InF3(01-12), reaction In* + CO(g) → In(CO)* at a top In atom (originally bonded to 6 F), 1.17 nm² cell / r²SCAN+rVV10 (remark: not checked against measurements) / reaction energy of the ligand's uptake -0.32 eV
bare m-HfO2(-111) surface, reaction Hf* + Htfac(g) → Hf(tfac)* + H* (on O) (tfac = trifluoroacetylacetonate) at a top Hf atom (originally bonded to 6 O), 1.31 nm² slab cell / HSE06-D3(BJ)//r²SCAN+rVV10 (remark: not checked against measurements) / reaction energy of the ligand's uptake -2.91 eV
β-ZrF4(100), reaction Zr* + CO(g) → Zr(CO)* at a top Zr atom (originally bonded to 6 F), 1.54 nm² cell / ωB97M-V//r²SCAN+rVV10 (remark: not checked against measurements) / reaction energy of the ligand's uptake -0.44 eV
β-ZrF4(100) with one added ZrF4 unit, reaction Zr(acac)* + F* + Hacac(g) → Zr(acac)2* + HF(g) at the added Zr atom (originally bonded to 6 F), 1.54 nm² cell / r²SCAN+rVV10 (remark: not checked against measurements) / reaction energy of the ligand's uptake -0.52 eV
fluorinated α-Al2O3(0001), with 15.3 F per nm², reaction Al* + F* + H2O(g) → Al(OH)* + HF(g) at a top Al atom (originally bonded to 3 O and 3 F), 1.37 nm² cell / HSE06-D3(BJ)//r²SCAN+rVV10 (remark: not checked against measurements) / reaction energy of the ligand's uptake 0.22 eV
LaCl3(10-10), reaction La* + Cl* + CH3COOH(g) → La(CH3COO)* + HCl(g) at a top La atom (originally bonded to 8 Cl), 1.96 nm² slab cell / HSE06-D3(BJ)//r²SCAN+rVV10 (remark: not checked against measurements) / reaction energy of the ligand's uptake -0.36 eV
fluorinated m-ZrO2(-111) with 18.0 F/nm², reaction Zr* + F* + HCOOH(g) → Zr(HCOO)* + HF(g) at a top Zr atom (originally bonded to already come out onto the surface, 6.4 Å from its site, and has 6 F), surface: rebuilt, cell area: 1.33 nm² / HSE06-D3(BJ)//r²SCAN+rVV10 (remark: not checked against measurements; includes a rearrangement of the surface; the surface has many rebuilt forms, and lower ones may exist; the surface is metastable, as it has a lower form) / reaction energy of the ligand's uptake -0.34 eV
wurtzite-type ZnO(10-10), clean surface, reaction Zn(tfac)* + Htfac(g) → Zn(tfac)2* + H* (on O) (tfac = trifluoroacetylacetonate) at a top Zn atom (originally bonded to 3 O), 1.34 nm² slab cell / RPBE//r²SCAN+rVV10 (remark: not checked against measurements; a state may be metastable; crowded by its periodic images) / reaction energy of the ligand's uptake -0.20 eV
amorphous HfF4, reaction HfH* + F* + SiH4(g) → HfH2* + SiH3F(g) at a top Hf atom (originally bonded to 6 F), 1.39 nm² cell / ωB97M-V//r²SCAN+rVV10 (remark: not checked against measurements; one site of one small amorphous model) / reaction energy of the ligand's uptake 0.81 eV
fluorinated m-HfO2(-111) with 18.3 F/nm², reaction Hf(NMe2)* + F* + Ga(NMe2)3(g) → Hf(NMe2)2* + GaF(NMe2)2(g) at a top Hf atom (originally bonded to already come out onto the surface, 6.3 Å from its site, and has 6 F), surface: rebuilt, cell area: 1.31 nm² / r²SCAN+rVV10 (remark: not checked against measurements; the surface has many rebuilt forms, and lower ones may exist; the surface is metastable, as it has a lower form) / reaction energy of the ligand's uptake 0.40 eV
fluorinated β-Ga2O3(010), with 11.6 F per nm², reaction Ga(CH3)* + F* + Al(CH3)3(g) → Ga(CH3)2* + AlF(CH3)2(g) at a top Ga atom (originally bonded to 3 F and 2 O), 1.37 nm² cell / rev-vdW-DF2//r²SCAN+rVV10 (remark: not checked against measurements; a state may be metastable; the surface is metastable, as it has a lower form) / reaction energy of the ligand's uptake -0.24 eV
non-crystalline AlF3, reaction Al(PMe3)* + PMe3(g) → Al(PMe3)2* at a top Al atom (originally bonded to 5 F), 1.39 nm² slab cell / HSE06-D3(BJ)//r²SCAN+rVV10 (remark: not checked against measurements; a state may be metastable; one site of one small amorphous model) / reaction energy of the ligand's uptake -1.18 eV
amorphous SiO2 with 1.4 free OH per nm², reaction Si* + H(Me2amd)(g) → Si(Me2amd)* + H* (on O) (Me2amd = N,N'-dimethylacetamidinate) at a top Si atom (originally bonded to 4 O), 1.45 nm² cell / rev-vdW-DF2//r²SCAN+rVV10 (remark: not checked against measurements; a state may be metastable; one patch of a glass that a learned potential made; the site is in a strained three-membered ring; the surface is metastable, as it has a lower form) / reaction energy of the ligand's uptake -1.36 eV
GaN(0001), with three Cl for every four top Ga atoms, reaction Ga(hfac)* + Cl* + Hhfac(g) → Ga(hfac)2* + HCl(g) at a top Ga atom (originally bonded to 3 N and 2 Cl), 1.05 nm² slab cell / ωB97M-V//r²SCAN+rVV10 (remark: not checked against measurements; a state may be metastable; crowded by its periodic images; the polar slab has an unscreened field) / reaction energy of the ligand's uptake 3.17 eV
Y2O3(111) (bixbyite, Ia-3, fluorinated surface, 3.1 F/nm²), reaction Y* + F* + CH4(g) → Y(CH3)* + HF(g) at a top Y atom (originally bonded to 3 O and 3 F), 1.94 nm² slab cell / r²SCAN+rVV10 (remark: not checked against measurements) / reaction energy of the ligand's uptake 3.06 eV
clean rutile SnO2(110) surface, reaction Sn* + HCOOH(g) → Sn(HCOO)* + H* (on O) at a top Sn atom (originally bonded to 5 O), 1.29 nm² slab cell / rev-vdW-DF2//r²SCAN+rVV10 (remark: not checked against measurements; sensitive to the slab's thickness) / reaction energy of the ligand's uptake -2.56 eV